At the r2SCAN meta-GGA level, MgHfIrRh [F-43m] shows a density of 12.98 g/cm³, a mean nearest-neighbour distance of 2.745 angstrom, an a of 6.340 angstrom and a mean distance d_avg of the 8 nearest atoms from the Hf site of 2.745 angstrom.